First-principles data

According to transition-state theory on rev-vdW-DF2//r2SCAN+rVV10, the reaction AsH3(g) → AsH2* + H* (dissociative adsorption; AsH2 goes to the Ge atom and H to the Si atom) at the two atoms of one dimer (bare Si and bare Ge) on clean Si0.5Ge0.5(001)-2×1, strained to the lattice of Si (−2.0%) (2.36 nm² cell) (remark: r2SCAN+rVV10 missed its lab check on barriers; a higher saddle may lie on the way; one random arrangement of the alloy; the adsorbed state is at another site) has a base-10 logarithm of the rate constant (s⁻¹) at 400 °C, with the adsorbed state as the initial state of 5.7, a base-10 logarithm of the rate constant (s⁻¹) at 600 °C, with the adsorbed state as the initial state of 7.4, a base-10 logarithm of the rate constant (s⁻¹) at 800 °C, with the adsorbed state as the initial state of 8.5 and a base-10 logarithm of the rate constant (s⁻¹) at 1000 °C, with the adsorbed state as the initial state of 9.3.
At the transition-state theory on r2SCAN+rVV10 level, the reaction Cl* + H* → HCl(g) (recombinative desorption; both atoms leave one Si atom) with both atoms from the first of two neighbouring top atoms that aren't dimerised (SiH-Cl and SiH-H) on otherwise H-saturated Si(001)-2×1 with in-plane strain ε∥ = −1.5% (2.29 nm² simulation cell) (remark: this method missed its lab check on barriers) shows a log10[k(400 °C)/s⁻¹] of -5.3, a log10[k(600 °C)/s⁻¹] of -0.9, a log10[k(800 °C)/s⁻¹] of 1.9 and a log10[k(1000 °C)/s⁻¹] of 3.8.